Computed values

Si(100)-(2×1), with one OH and one H on each dimer, and every OH on the same side of the row, C atom (in C2H6Al; bonded to 3 H and Al; one of 2 alike) of reacted AlMe3 (split into C2H7AlO (with OH from the slab, on O) and CH3 (on Si)), coverage 0.85 per nm² by PBEsol ΔSCF on r²SCAN+rVV10 geometries (remark: its lab check passed, but had no case like this; other products may be lower) -> EB(C 1s) (adsorbate-free surface E_vac = 0, calibrated to one experimental line) 288.08 eV
clean Mo(110) surface, C atom (bonded to H and 2 O, and to Mo of the surface) of intact adsorbed HCOOH, surface coverage 0.89 nm⁻² by RPBE ΔSCF on r²SCAN+rVV10 geometries -> C 1s XPS peak position on a Fermi-referenced binding-energy scale calibrated with one measured line 286.15 eV
clean W(110) surface, C atom (bonded to O and Mo; one of 3 alike) of intact adsorbed Mo(CO)6, surface coverage 0.88 nm⁻² by RPBE ΔSCF on r²SCAN+rVV10 geometries (remark: its lab check passed, but had no case like this; at best metastable, as a reacted form is lower) -> C 1s XPS peak position on a Fermi-referenced binding-energy scale calibrated with one measured line 285.85 eV
SiO2 (amorphous, dried, strained and exposed Si, free OH: 1.4/nm²), C atom (in C4H12NSi; bonded to 2 H, N and C; one of 2 alike) of reacted SiH2(NEt2)2 (split into C4H12NSi (on O) and C4H10N (on Si)), surface coverage 0.69 nm⁻² by HSE06 ΔSCF on r²SCAN+rVV10 geometries (remark: its lab check passed, but had no case like this; one small patch, and a learned potential made the glass; the surface is metastable, as it has a lower form; other products may be lower) -> EB(C 1s) (adsorbate-free surface E_vac = 0, calibrated to one experimental line) 291.43 eV
bare RuAl(110), C atom (bonded to 2 C and N) of intact adsorbed aniline, coverage 1.00 per nm² by PBEsol ΔSCF on r²SCAN+rVV10 geometries (remark: its lab check passed, but had no case like this) -> C 1s XPS peak position on a Fermi-referenced binding-energy scale calibrated with one measured line 285.39 eV
Ru(0001)-p(2×2)-O (θ = 1/4, hcp sites), C atom (bonded to O and Ru, and to 3 Ru of the surface; one of 2 alike) of intact adsorbed RuCpEt(CO)2, surface coverage 0.99 nm⁻² by PBEsol ΔSCF on r²SCAN+rVV10 geometries (remark: its lab check passed, but had no case like this; at best metastable, as a reacted form is lower) -> C 1s XPS peak position on a Fermi-referenced binding-energy scale calibrated with one measured line 285.66 eV
Ir(111), with a quarter layer of O in fcc hollows (2×2), C atom (bonded to 3 H and C; one of 2 alike) of intact adsorbed iPrOH, coverage 0.98 per nm² by PBEsol ΔSCF on r²SCAN+rVV10 geometries (remark: the hole is probably overscreened in this small cell) -> C 1s XPS peak position on a Fermi-referenced binding-energy scale calibrated with one measured line 284.77 eV
CoSi2(111) (bare, Si-Co-Si termination), C atom (bonded to 3 C and N; C-C 1.52 to 1.53 Å, C-N 1.55 Å) of intact adsorbed SiH2(NHtBu)2, surface coverage 0.91 nm⁻² by RPBE ΔSCF on r²SCAN+rVV10 geometries (remark: its lab check passed, but had no case like this; at best metastable, as a reacted form is lower) -> C 1s XPS peak position on a Fermi-referenced binding-energy scale calibrated with one measured line 286.27 eV
gaseous (1,5-cyclooctadiene)(ethylcyclopentadienyl)iridium (Ir(EtCp)(cod)), C atom (bonded to 3 H and C), molecule in vacuo by r²SCAN ΔSCF on r²SCAN+rVV10 geometries (remark: its lab check passed, but lacked some of these elements) -> C 1s ionization potential (IP, relative to vacuum, aligned to one experimental line) 290.36 eV, carbon 1s core-electron binding energy shift (ΔCEBE) from C bonded to 4 H in gaseous CH4 -0.48 eV, C 1s XPS shift due to initial-state effects, relative to C with 4 bonded H neighbors in CH4 vapor 0.34 eV, screening term in ΔEB(C 1s) relative to C bound to 4 H in CH4(g) -0.82 eV
clean β-Si3N4(0001) surface, C atom (bonded to 3 H and C) of intact adsorbed EtSH, surface coverage 0.67 nm⁻² by HSE06 ΔSCF on r²SCAN+rVV10 geometries (remark: its lab check passed, but had no case like this; the surface is metastable, as it has a lower form; at best metastable, as a reacted form is lower) -> EB(C 1s) (adsorbate-free surface E_vac = 0, calibrated to one experimental line) 290.95 eV
OH-terminated amorphous Al2O3 (7.2 OH nm⁻²), C atom (in C2H4O; bonded to 3 H and C) of reacted MeCHO (bonded to the surface, from which H2O came loose), surface coverage 0.90 nm⁻² by r²SCAN ΔSCF on r²SCAN+rVV10 geometries (remark: one small patch, and a learned potential made the glass; the surface is metastable, as it has a lower form; other products may be lower) -> EB(C 1s) (adsorbate-free surface E_vac = 0, calibrated to one experimental line) 289.83 eV
clean Al(111) surface, C atom (in C8H10O2Ru; bonded to 2 H, C and Ru; one of 2 alike) of the adsorbed product of the step Ru(dmbd)(CO)3 → Ru(dmbd)(CO)2* + CO* (dmbd = 2,3-dimethylbutadiene), surface coverage 0.91 nm⁻² by PBEsol ΔSCF on r²SCAN+rVV10 geometries (remark: its lab check passed, but had no case like this; the product may have lower forms) -> C 1s XPS peak position on a Fermi-referenced binding-energy scale calibrated with one measured line 284.30 eV
bare diamond(100), with symmetric dimers (2×1), surface C atom (bonded to 4 C; 1.5 Å below the surface's top heavy atom; one of 8 alike) by PBEsol ΔSCF on r²SCAN+rVV10 geometries -> C 1s ionization potential (IP, relative to vacuum, aligned to one experimental line) 291.31 eV
OH-terminated amorphous InGaZnO4 (6.9 OH nm⁻²), C atom (bonded to 3 H and N; one of 8 alike) of intact adsorbed Hf(NMe2)4, surface coverage 0.86 nm⁻² by HSE06 ΔSCF on r²SCAN+rVV10 geometries (remark: its lab check passed, but had no case like this; one small patch, and a learned potential made the glass; the surface is metastable, as it has a lower form) -> EB(C 1s) (adsorbate-free surface E_vac = 0, calibrated to one experimental line) 290.47 eV
clean Cu(111) surface, C atom (bonded to 3 H and Sb; one of 3 alike) of intact adsorbed SbMe3, surface coverage 1.14 nm⁻² by r²SCAN ΔSCF on r²SCAN+rVV10 geometries (remark: its lab check passed, but had no case like this) -> C 1s XPS peak position on a Fermi-referenced binding-energy scale calibrated with one measured line 284.25 eV
clean AlN(10-10) slab, C atom (in C3H7O; bonded to H, O and 2 C) of reacted iPrOH (split into C3H7O (on Al) and H (on N)), surface coverage 1.08 nm⁻² by r²SCAN ΔSCF on r²SCAN+rVV10 geometries (remark: its lab check passed, but had no case like this; other products may be lower) -> EB(C 1s) (adsorbate-free surface E_vac = 0, calibrated to one experimental line) 290.91 eV
hydroxylated monoclinic HfO2(-111) surface (2.3 terminal OH/nm², 2.3 bridging OH/nm²), C atom (bonded to O and 2 C, and to O of the surface) of intact adsorbed acetylacetone (enol), surface coverage 0.76 nm⁻² by PBEsol ΔSCF on r²SCAN+rVV10 geometries (remark: its lab check passed, but had no case like this; at best metastable, as a reacted form is lower; a bond of the surface opens) -> EB(C 1s) (adsorbate-free surface E_vac = 0, calibrated to one experimental line) 292.82 eV
gaseous tricarbonyl(methylcyclopentadienyl)manganese (Mn(MeCp)(CO)3), C atom (bonded to 3 C and Mn), molecule in vacuo by HSE06 ΔSCF on r²SCAN+rVV10 geometries (remark: its lab check passed, but lacked some of these elements) -> C 1s ionization potential (IP, relative to vacuum, aligned to one experimental line) 291.28 eV, carbon 1s core-electron binding energy shift (ΔCEBE) from C bonded to 4 H in gaseous CH4 0.44 eV
(111)-oriented bixbyite Y2O3 with a bare surface, C atom (in C2H3O2; bonded to 3 H and C) of reacted acetic acid (split into C2H3O2 (on Y) and H (on O)), surface coverage 0.52 nm⁻² by PBEsol ΔSCF on r²SCAN+rVV10 geometries (remark: its lab check passed, but had no case like this; other products may be lower) -> EB(C 1s) (adsorbate-free surface E_vac = 0, calibrated to one experimental line) 290.47 eV
clean (010)-oriented NiSi surface (Pnma convention, b shorter than a and c), C atom (bonded to H and 2 C, and to Si of the surface; one of 2 alike) of intact adsorbed NiCp2, surface coverage 0.89 nm⁻² by PBEsol ΔSCF on r²SCAN+rVV10 geometries (remark: its lab check passed, but had no case like this; the thin slab distorts; the surface is metastable, as it has a lower form; partly dissociated, with a bond stretched by over 18%) -> C 1s XPS peak position on a Fermi-referenced binding-energy scale calibrated with one measured line 284.07 eV
clean (001)-oriented C54 TiSi2 surface, C atom (bonded to H and 2 C; one of 2 alike) of intact adsorbed HfCp(NMe2)3, surface coverage 0.64 nm⁻² by r²SCAN ΔSCF on r²SCAN+rVV10 geometries (remark: its lab check passed, but had no case like this; the thin slab distorts; the surface is metastable, as it has a lower form; partly dissociated, with a bond stretched by over 18%) -> C 1s XPS peak position on a Fermi-referenced binding-energy scale calibrated with one measured line 284.31 eV
bare TiN(100), C atom (in C5H5; bonded to H and 2 C, and to Ti of the surface; one of 2 alike) of the adsorbed product of the step RuCp2 → Ru(C5H5)* + C5H5*, coverage 0.86 per nm² by RPBE ΔSCF on r²SCAN+rVV10 geometries (remark: its lab check passed, but had no case like this; the product may have lower forms) -> C 1s XPS peak position on a Fermi-referenced binding-energy scale calibrated with one measured line 284.36 eV
hydroxylated (0001) surface of hexagonal La2O3 with 10.0 OH groups per nm², C atom (in C3H9Si; bonded to 3 H and Si; one of 3 alike) of the adsorbed product of the step O-H* + SiMe3(NMe2) → O-SiMe3* + HNMe2, surface coverage 0.83 nm⁻² by HSE06 ΔSCF on r²SCAN+rVV10 geometries (remark: its lab check passed, but had no case like this; one of several forms of this termination; the surface is metastable, as it has a lower form; the product may have lower forms; a little less sure, as it converged slowly) -> EB(C 1s) (adsorbate-free surface E_vac = 0, calibrated to one experimental line) 288.25 eV
TiO2(001) (anatase, hydroxylated, terminal OH at 4.7 nm⁻²), C atom (in C2F3O2; bonded to 3 F and C) of the adsorbed product of the step OH* + CF3COOH → O2CCF3* + H2O, surface coverage 0.78 nm⁻² by r²SCAN ΔSCF on r²SCAN+rVV10 geometries (remark: its lab check passed, but had no case like this; the real surface's full reconstruction is left out; the product may have lower forms) -> EB(C 1s) (adsorbate-free surface E_vac = 0, calibrated to one experimental line) 297.60 eV
gaseous pyrrole, C atom (bonded to H and 2 C; one of 2 alike), isolated molecule by PBEsol ΔSCF on r²SCAN+rVV10 geometries -> C 1s ionization potential (IP, relative to vacuum, aligned to one experimental line) 289.98 eV, carbon 1s core-electron binding energy shift (ΔCEBE) from C bonded to 4 H in gaseous CH4 -0.86 eV